| crystal | symmetry | theory | magnetic moment [μB per atom] |
|---|---|---|---|
| K3Se3Cl | Amm2, orthorhombic | r2SCAN+rVV10 | 0.00 |
| Y5Bi2O6F9 | Pc, monoclinic | r2SCAN | 0.00 |
| Rb3Ag | C2/m, monoclinic | r2SCAN | 0.00 |
| LuTe | P63/mmc, hexagonal | r2SCAN+rVV10 | 0.00 |